First-principles data

Calculations on AuTiB (P-3m1) with GAM yield a theoretical electronic band gap of 0.00 eV.